DFT results

DFT-LDA run on Pb3BeSSe3 [Cm, monoclinic] finished: electron effective mass m* = 0.42 m₀
r2SCAN meta-GGA run on SrLaCu2Al12 [I4/mmm, tetragonal], at the lattice parameters of SrLaCu2Ga12 finished: density of states N(E) averaged over approximately EF ± 0.4 eV = 0.246 states/eV per atom
GGA-PBEsol run on Rb2MgGeS4 [I-42m, tetragonal] finished: calculated minimum direct band gap = 2.941 eV
MACE-MPA-0 (machine-learned potential) run on CuIn4GaO8 [F-43m, cubic] finished: minimum optical phonon frequency ω_min at the Γ point (imaginary modes negative) = 60.30 cm^-1
SOGGA run on Fe2Pd2Ni3 [C2/m, monoclinic], ε_biax = +0.8% in the (001) plane finished: density of states N(E) averaged over approximately EF ± 0.2 eV = 0.981 states/eV per atom, near-EF spin polarization = -70.70 %, largest atomic spin magnetic moment = 2.849 Bohr magnetons
PET-MAD-S 1.6 (machine-learned potential) run on Li2Pt2Ga [Immm, orthorhombic] finished: compression modulus = 71 GPa
PBEsol+DMFT run on Mn3P [I-4, tetragonal], under uniaxial strain of -0.8% in the [001] direction finished: largest local d moment surviving at long times in the paramagnet = 0.780 Bohr magnetons, largest instantaneous d-shell moment m_inst = 2.154 Bohr magnetons, quasiparticle mass enhancement = 1.818
MACE-MPA-0 (machine-learned potential) run on In3Al5PAs7 [R3m, rhombohedral] finished: enthalpy of formation = -0.37 eV atom⁻¹
r2SCAN meta-GGA run on Mn5Ga3 [I4/mcm] finished: magnetic moment = 2.25 μ_B/atom
GGA-PBEsol run on MnFeSn [Pnma, orthorhombic] finished: D_calc = 8.764 g cm⁻³, avg. NN distance rNN = 2.581 Å, lattice parameter a = 5.281 Å, unit-cell parameter b = 4.161 Å, c lattice constant = 7.916 Å, mean Sn-site bond distance (CN = 12) = 2.793 Å
rev-vdW-DF2 run on Hf2ZrSe5Te [P3m1, trigonal] finished: enthalpy of formation = -1.26 eV atom⁻¹
GGA-PBEsol run on Ge2Si11C [Imm2, orthorhombic], at 6 GPa finished: atomic volume = 17.7 Å³ per atom